Calculated properties

r2SCAN gives the (010) surface plane of C₄Hf₂NbV (#12) (7.9 Å film) a density of states within about 0.2 eV of the Fermi level of 0.275 states/eV per atom.

TM gives the (110) surface plane of AsGaInSb (#99) (10.8 Å film) a density of states within about 0.2 eV of the Fermi level of 0.280 states/eV per atom.

r2SCAN+SOC predicts that the (11-20) surface of ZrAuGa (P63mc) (8.7 Å film) has a density of states within about 0.2 eV of the Fermi level of 0.709 states/eV per atom.

OFR2 predicts that the (100) surface of ZrNi2Si2 (P4/nmm) (5.7 Å film) has a density of states within about 0.2 eV of the Fermi level of 0.616 states/eV per atom.

HSE03 gives Ti3Ag (P4/nmm) a density of states within about 0.2 eV of the Fermi level of 0.894 states/eV per atom.

LDA gives Y2C electride (R-3m) (remark: doubtful: the average over energy may be far from the value at the Fermi level itself, and can even change the other way) a density of states within about 0.2 eV of the Fermi level of 0.939 states/eV per atom.

HSE06 predicts that In₂TaTi₃ (#123) has a density of states within about 0.2 eV of the Fermi level of 0.349 states/eV per atom.

r2SCAN+SOC predicts that the (100) surface plane of AuSrZn₃ (#107) (6.4 Å film) (remark: doubtful) has a density of states within about 0.2 eV of the Fermi level of 0.489 states/eV per atom.

r2SCAN predicts that the (101) surface plane of Bi₂Fe (#140) (10.9 Å film) has a density of states within about 0.2 eV of the Fermi level of 0.620 states/eV per atom, a spin polarisation near the Fermi level of -28.15 % and a largest spin moment on one atom of 2.856 μB.

r2SCAN predicts that a (010)-oriented film of TaW₃ (about 9 Å thick ({110} on the underlying cubic axes), with Mo for the outermost Ta) (remark: doubtful) has a density of states within about 0.2 eV of the Fermi level of 0.662 states/eV per atom.

r2SCAN predicts that δ-titanium hydride (remark: doubtful: the average over energy may be far from the value at the Fermi level itself, and can even change the other way) has a density of states within about 0.2 eV of the Fermi level of 0.556 states/eV per atom.

PBEsol predicts that Al₂CuLaNi (#129) has a density of states within about 0.2 eV of the Fermi level of 0.870 states/eV per atom.

PBEsol gives the (101̄0) surface plane of RuV₃Zr₂ (#194) (4.5 Å film) a density of states within about 0.2 eV of the Fermi level of 1.542 states/eV per atom.

LDA gives the (001) surface plane of Ir₂Y₅ (#15) (10.6 Å film) a density of states within about 0.2 eV of the Fermi level of 1.008 states/eV per atom.

HISS gives the (010) surface plane of AlCo₂Zr₂ (#71) (7.8 Å film) a density of states within about 0.2 eV of the Fermi level of 0.509 states/eV per atom.

HSE06 predicts that C₂N₂NbZr₃ (#187) has a density of states within about 0.2 eV of the Fermi level of 0.309 states/eV per atom.

HISS predicts that the (101̄1) surface plane of Mn₇Zr₆ (#166) (12.5 Å film) has a density of states within about 0.2 eV of the Fermi level of 0.564 states/eV per atom.

LDA gives Ag₃Au₂ (#166) a density of states within about 0.2 eV of the Fermi level of 0.271 states/eV per atom, a shear modulus (Hill average) of 34.49 GPa, a Young's modulus (Hill average) of 96.45 GPa, an elastic constant C11 of 216.5 GPa, an elastic constant C12 of 137.3 GPa and an elastic constant C13 of 119.0 GPa.

AM05 gives the (110) surface plane of InTi₃ (#225) (4.6 Å film) (remark: doubtful: the cells may differ in a second way, such as a distortion that only some of them made, so their differences needn't come from the stated change) a density of states within about 0.2 eV of the Fermi level of 1.485 states/eV per atom and a largest spin moment on one atom of 0.001 μB.

PBEsol gives Ca3Mg3In2 (P-62m) a density of states within about 0.2 eV of the Fermi level of 0.603 states/eV per atom.

r2SCAN gives the (112̄0) surface plane of GaRhSr₂ (#160) (10.7 Å film) a density of states within about 0.2 eV of the Fermi level of 0.688 states/eV per atom.

PBEsol gives the (001) surface plane of BiMg₄Pd (#15) (7.9 Å film) a density of states within about 0.2 eV of the Fermi level of 0.412 states/eV per atom.

SCAN+rVV10 gives Si₆TaVW (#42) a density of states within about 0.2 eV of the Fermi level of 0.295 states/eV per atom.

HSE06 predicts that the (101̄0) surface plane of Cu₂Hf₃PtZn₃ (#189) (5.9 Å film) has a density of states within about 0.2 eV of the Fermi level of 0.756 states/eV per atom.

r2SCAN predicts that a (101̄1)-oriented film of Al₂CoNi₂ (about 9 Å thick (on the ordered crystal's own axes)) has a density of states within about 0.2 eV of the Fermi level of 0.714 states/eV per atom and a largest spin moment on one atom of 1.070 μB.

SCAN+rVV10 gives AsFeK (#129) a density of states within about 0.2 eV of the Fermi level of 0.600 states/eV per atom, a spin polarisation near the Fermi level of -2.49 % and a largest spin moment on one atom of 2.016 μB.

r2SCAN predicts that the (010) surface plane of AuInTe₃Zr (#63) (22.4 Å film) has a density of states within about 0.2 eV of the Fermi level of 0.118 states/eV per atom.

LDA predicts that Au₂Y (#139) has a density of states within about 0.2 eV of the Fermi level of 0.376 states/eV per atom and a mean Fermi velocity of 6.364 10⁵ m/s.

HSE06 gives the (110) surface plane of AlCoCuTa (#99) (6.0 Å film) a density of states within about 0.2 eV of the Fermi level of 0.518 states/eV per atom.

SG4 gives the (010) surface plane of Ga₄LaSc₂ (#71) (8.3 Å film) a density of states within about 0.2 eV of the Fermi level of 0.913 states/eV per atom.

PBEsol predicts that the (100) surface plane of AsBa₂ (#139) (12.3 Å film) has a density of states within about 0.2 eV of the Fermi level of 0.788 states/eV per atom.

PBEsol gives the (100) surface of KAgF5 (C2/m) (8.5 Å film) a density of states within about 0.2 eV of the Fermi level of 0.073 states/eV per atom.